{"compound": "Y₃CrPd₁₂", "space_group": "#123", "method": "r2SCAN", "states at the Fermi level [per eV per atom]": 0.58}
{"compound": "Ca₂LaS₃", "space_group": "#71", "method": "r2SCAN", "field gradient Vzz (Ca) [×10²¹ V/m²]": 0.36, "field gradient's asymmetry (Ca)": 0.18, "quadrupole coupling size (Ca) [MHz]": 0.353, "highest NQR line (Ca) [MHz]": 0.075, "field gradient Vzz (La) [×10²¹ V/m²]": 1.69, "field gradient's asymmetry (La)": 0.43}
{"compound": "SrBe₂F₆", "space_group": "#15", "method": "r2SCAN", "mean electron mass [electron masses]": 0.58}
{"compound": "Mg₃Pd₄Ag", "space_group": "#166", "method": "r2SCAN", "unscreened plasma energy of free electrons [eV]": 6.11, "lowest plasmon [eV]": 14.30, "plasmonic quality −ε1/ε2 at 633 nm": 0.65, "sunlight absorbed by an opaque piece [%]": 29, "daylight through a 10 nm film [%]": 35, "width of hyperbolic range [eV]": 0.00}
{"compound": "MgAg₄Al₂", "space_group": "#166", "method": "r2SCAN", "reflectance (450 nm) [%]": 69, "reflectance (550 nm) [%]": 67, "reflectance (633 nm) [%]": 68, "reflectance (650 nm) [%]": 68}
{"compound": "Rh₂MnAl", "space_group": "#123", "method": "r2SCAN", "interband ε2 (3 eV)": 14, "interband ε2 (5 eV)": 8.2}
{"compound": "La₂GeS₅", "space_group": "#14", "method": "r²SCAN+rVV10 shifted to the HSE06 gap", "refractive index at 589 nm (at 27° from a)": 2.56, "refractive index at 589 nm (at 45° from c)": 2.63, "refractive index at 589 nm (along b)": 2.65}
{"compound": "HgS", "space_group": "#136", "method": "r²SCAN+rVV10", "mean Bader basin volume (Hg) [Å³]": 26.4, "mean Bader basin volume (S) [Å³]": 27.3}
{"compound": "NpH₃", "space_group": "#36", "method": "r2SCAN", "mean electron mass [electron masses]": 1.40}
{"compound": "CoPd₂Sn₄", "space_group": "#166", "method": "r2SCAN", "states at the Fermi level per eV per atom of its element (Co 3d)": 1.11, "states at the Fermi level per eV per atom of its element (Pd 4d)": 0.20, "states at the Fermi level per eV per atom of its element (Sn 5s)": 0.057, "states at the Fermi level per eV per atom of its element (Sn 5p)": 0.27}
{"compound": "AgPbAsO₄", "space_group": "#2", "method": "r2SCAN", "nearest neighbours (As–O) [Å]": 1.69, "nearest neighbours (Ag–O) [Å]": 2.18, "nearest neighbours (Pb–O) [Å]": 2.36}
{"compound": "CrUMoO₆", "space_group": "#163", "method": "r²SCAN+U", "net moment [μB per atom]": 0.7}
{"compound": "ThMgSi₂", "space_group": "#141", "method": "r2SCAN", "electrons per atom (filled shells, Th 6d)": 3.0, "band centre from the Fermi level (filled shells, Th 6d) [eV]": -2.96, "electrons per atom (filled shells, Th 5f)": 0.6, "band centre from the Fermi level (filled shells, Th 5f) [eV]": -1.47, "electrons per atom (filled shells, Si 3p)": 3.0, "band centre from the Fermi level (filled shells, Si 3p) [eV]": -3.61}
{"compound": "Ba₂Pd₃PtSn₄", "space_group": "#115", "method": "r2SCAN", "field gradient Vzz (Ba) [×10²¹ V/m²]": -1.05, "field gradient's asymmetry (Ba)": 0.40, "quadrupole coupling size (Ba) [MHz]": 6.01, "highest NQR line (Ba) [MHz]": 3.08}
{"compound": "La₂Ni₄Ge₃As", "space_group": "#99", "method": "r2SCAN", "interband ε2 (0.5 eV)": 45, "interband ε2 (0.75 eV)": 25, "interband ε2 (1 eV)": 15, "interband ε2 (1.25 eV)": 9.7, "interband ε2 (1.5 eV)": 12, "interband ε2 (2 eV)": 14}
{"compound": "Ti₅Ir₄In", "space_group": "#123", "method": "r2SCAN", "reflectance (450 nm) [%]": 55, "reflectance (550 nm) [%]": 56, "reflectance (633 nm) [%]": 52, "reflectance (650 nm) [%]": 52}
{"compound": "CeVI₆", "space_group": "#162", "method": "r²SCAN+U+rVV10", "nearest neighbours (V–I) [Å]": 2.86, "nearest neighbours (Ce–I) [Å]": 3.02}
{"compound": "Cs₂LaPu₃O₁₂", "space_group": "#12", "method": "r²SCAN+U", "field gradient Vzz (Cs) [×10²¹ V/m²]": -6.25, "field gradient's asymmetry (Cs)": 0.13, "quadrupole coupling size (Cs) [MHz]": 0.518, "highest NQR line (Cs) [MHz]": 0.111, "field gradient Vzz (La) [×10²¹ V/m²]": 16.0, "field gradient's asymmetry (La)": 0.58}
{"compound": "MgAg₂Ga₃", "space_group": "#26", "method": "r2SCAN", "unscreened plasma energy of free electrons [eV]": 5.97, "least unscreened plasma energy over polarisations [eV]": 5.71, "lowest plasmon [eV]": 12.83, "plasmonic quality −ε1/ε2 at 633 nm": 0.93, "sunlight absorbed by an opaque piece [%]": 21, "daylight through a 10 nm film [%]": 14}
{"compound": "inverse Heusler Fe₂CoAl", "method": "r2SCAN", "magnetisation [T]": 1.54, "spin polarisation at Fermi level [%]": -56}
{"compound": "LiMn₃S₆", "space_group": "#12", "method": "HSE06", "calculated least direct gap [eV]": 0.71}
{"compound": "Zr₄SnSe₈", "space_group": "#166", "method": "HSE06", "calculated band gap [eV]": 0.0}
{"compound": "ZrNi₅Al₂", "space_group": "#139", "method": "r2SCAN", "unscreened plasma energy of free electrons [eV]": 3.52, "least unscreened plasma energy over polarisations [eV]": 2.64, "lowest plasmon [eV]": 17.19, "sunlight absorbed by an opaque piece [%]": 43, "daylight through a 10 nm film [%]": 16, "width of hyperbolic range [eV]": 0.00}
{"compound": "LuAgTe₂", "space_group": "#113", "method": "r²SCAN+rVV10", "energy of formation [eV per atom]": -1.0}